First-principles data

Q: What does non-SCC DFTB (tight binding) give for fluorite O2Si?
A: The energy relative to the Ima2 structure is 1594 meV/atom.

Q: What does r2SCAN+SOC give for GeN2Zn (P3m1, no. 156) (remark: doubtful: it includes the strain energy of another functional's geometry)?
A: The energy relative to the Ima2 structure is -256.3 meV/atom.

Task: estimate the r2SCAN meta-GGA result for wurtzite-derived orthorhombic N2SnZn (Pna21, no. 33).
Answer: energy relative to the Ima2 structure -443.7 meV/atom